Calculated properties

Formula & Space group & Case & Theory & Phonon frequency below which 50% of the heat is carried [cm^-1] & Phonon frequency below which 90% of the heat is carried [cm^-1] \\
\hline
LuCuS2 & Pnma & at 300 K & r2SCAN meta-GGA & 36 & 102 \\